Computed values

Within LDA, triclinic C2F6O3 (P-1, triclinic) (at 4.5 GPa) is found to have a calculated smallest direct gap of 4.666 eV.
trigonal Ga2B4As3Sb3 (P3m1, trigonal) was studied in PBEsol, where its calculated smallest direct gap equals 0.157 eV.
Within DD-PBE0, CdI2-type HfS2 (at 2 GPa) is found to have a calculated smallest direct gap of 2.415 eV.
Within PBEsol, Ba4S3O (C2/m) is found to have a lowest optical phonon at the zone centre (negative if imaginary) of -39.61 cm⁻¹, a mean electronic relative permittivity of 5.183 and a long-wavelength refractive index (mean over directions) of 2.277.
orthorhombic MnGeO3 (Pmma, orthorhombic) was studied in r2SCAN+rVV10 (remark: not the ground state), where its formation energy equals -1.9 eV/atom.
rhombohedral Ga3Al2P4Bi (R3m, rhombohedral) was studied in MACE-MPA-0 (machine-learned potential), where its elastic constant C44 equals 24.02 GPa, its Poisson's ratio (Hill average) equals 0.322, its longitudinal speed of sound in a polycrystal equals 4.953 km/s, its transverse speed of sound in a polycrystal equals 2.541 km/s and its elastic Debye temperature equals 299.3 K.
Within HSE06, rhombohedral CaSrAsBr (R3m, rhombohedral) is found to have a calculated smallest direct gap of 2.158 eV and a hole mass (harmonic mean over directions) of 0.614 m_e.
Within HSE06, hexagonal Mg6SeS5 (P-62m, hexagonal) is found to have a calculated smallest direct gap of 4.231 eV.
tetragonal AlPd2Y3 (P4/mmm, tetragonal) was studied in PET-OMat-S (machine-learned potential) (remark: without LO-TO splitting), where its highest zone-center phonon frequency equals 231 cm-1.
Within PBEsol, cubic Co3VSe4 (P-43m, cubic) (remark: without LO-TO splitting) is found to have a highest zone-center phonon frequency of 360 cm-1.
monoclinic InFeAg2O4 (C2/m, monoclinic) was studied in HISS, where its net magnetic moment equals 0.0 μB/atom.
rhombohedral Mg3BeS2Te2 (R3m, rhombohedral) was studied in HSEsol, where its calculated band gap equals 2.3 eV.
Within r2SCAN, hexagonal V2CGe (P63/mmc, hexagonal) is found to have a formation energy of -0.6 eV/atom.
rhombohedral HgSiF6 (R-3, rhombohedral) was studied in PET-MAD-S 1.6 (machine-learned potential), where its volume equals 13 Å³/atom.
hexagonal RuSi2Al6 (P-62m, hexagonal) was studied in PET-OMat-S (machine-learned potential), where its formation energy equals -0.2 eV/atom.
monoclinic Sc2S3 (C2/m, monoclinic) was studied in HSE06, where its lattice constant a equals 6.397 Å, its lattice constant b equals 11.06 Å, its lattice constant c equals 6.372 Å, its density equals 2.909 g/cm³, its mean distance to the nearest neighbour equals 2.551 Å and its β of the conventional cell equals 109.5 °. When Sc2S3 (Fddd) is measured, the density is 2.897 g/cm³ (pycnometry).